We ran r2SCAN on Ag₂SrZn₄ (space group I4/mmm, #139) and found that its unscreened free-carrier plasma energy ħω_p is 5.27 eV, its lowest plasmon energy is 10.75 eV, its quasi-static Q_LSPR (−ε1/ε2) at 633 nm is 0.36, its solar absorptance αs (opaque) is 34 %, its visible light transmission (VLT) through a 10 nm film is 26 % and its width of the hyperbolic frequency range is 0.00 eV. When Ag2CrV2S6 (space group C2/m) is calculated with r2SCAN + spin-orbit coupling, the MCA constant is 0.053 MJ/m³ and the anisotropy energy E_ani is 0.024 meV per magnetic atom. When Ga₂HfIr (space group Cmcm, #63) is calculated with r2SCAN, the partial DOS of Hf 5d states at EF per eV and Hf atom is 0.58, the partial DOS of Ir 5d states at EF per eV and Ir atom is 0.35, the partial DOS of Ga 4s states at EF per eV and Ga atom is 0.015 and the partial DOS of Ga 4p states at EF per eV and Ga atom is 0.17. We ran r2SCAN+rVV10 on C₁₇H₁₄BrFO₂S (space group P-1, #2) and found that its valence-band separation Ev1 − Ev2 is 0.00 eV. When CrGaO₆Ta (space group P4₂nm, #102) is calculated with r2SCAN+U, the E_form is -2.5 eV atom⁻¹. We ran r2SCAN on BNNiSc (space group P4/nmm, #129) and found that its (ρλ)_max (worst transport axis) is 12.0 ×10⁻¹⁶ Ω m². When cubic calcium metasilicate perovskite (space group Pm-3m, #221) is calculated with r2SCAN, the average electron effective mass is 0.39 mₑ. We ran HSE06 on Cs3Ce2ThS6 (space group C2/m) and found that its calculated bandgap is 0.0 eV. When RaEuBr4 (space group C2/c) is calculated with HSE06, the calculated minimum vertical gap between the valence and conduction bands is 2.75 eV and the calculated band-gap energy (incl. SOC) is 2.45 eV. We ran r2SCAN on PtSbSc₂ (space group Amm2, #38) and found that its per-atom electron population of the occupied Sb(5p) states is 4.0 and its Sb 5p-band center vs. EF (occupied states) is -3.60 eV. We ran r2SCAN on OS₂Tm₂ (space group P2₁/c, #14) and found that its G is 50.6 GPa, its Young's modulus (Y) is 131 GPa, its transverse contraction ratio is 0.29, its density ρ is 7.57 g/cm^3, its bulk modulus under hydrostatic loading is 103 GPa and its A^U is 0.25. When Ag₄Au₄Sr₃ (space group Immm, #71) is calculated with r2SCAN, the ⟨V_Bader⟩(Sr) is 19.5 Å3, the ⟨V_Bader⟩(Ag) is 23.7 Å3 and the ⟨V_Bader⟩(Au) is 29.2 Å3.